First-principles data

MACE-MPA-0 (machine-learned potential) predicts that arsenic substituting for phosphorus (next to 6 Ru and 3 Ti) in TiRuP in P31m, trigonal (sublattice concentration 1/9) has a substitution energy of 1.0 eV. r²SCAN+rVV10 predicts that lead substituting for gallium in L12 Fe₃Ga in Pm-3m, cubic (sublattice concentration 1/8) has a density of states within about 0.4 eV of the Fermi level of 0.443 states/eV per atom, a spin polarisation near the Fermi level of -36.78 %, a net spin moment of the cell of 58.9 μB and a largest spin moment on one atom of 2.628 μB. HSE06 hybrid DFT gives Ca₂CdBi₂ in Cmc2₁, orthorhombic a computed band gap of 0.4 eV. GGA-PBEsol predicts that Sb substituting for Te in BeZn3Te4 in I-42m (1 in 16) has a computed widest gap near the Fermi level of 1.512 eV and a computed gap between filled and empty levels of 0.000 eV.